Computed values

* CuZn2AlS4 [I-42m], (101) surface plane, terminated by a half layer of Cu over S: DFT-r2SCAN E_surf 0.6 J m⁻²
* Fe0.75In0.25PO4 [Cmcm], disordered solid solution: DFT-HSE06 calculated band gap 3.4 eV
* La2ZnIrO6 [P21/c], (001) surface, ending in 2 O over ZnIr, from the bulk band edges: DFT-r2SCAN ionization energy 4.8 eV
* CdAlSbTe [R3m], Cr on Al's site: r²SCAN+rVV10 with HSE06 band edges number of singly occupied orbitals in the +1 charge state 2, number of singly occupied orbitals in the 0 charge state 3, number of singly occupied orbitals in the -1 charge state 4, number of singly occupied orbitals in the -2 charge state 5